When ordered MoS1.5Se0.5 (P3m1) (-3% uniaxial strain along [0001], other dimensions held) is calculated with PBE+D2, the average electron effective mass is 0.55 m_e. We ran PBEsol on AlGaIn4P6 (P3m1) and found that its average electron effective mass is 0.12 m_e.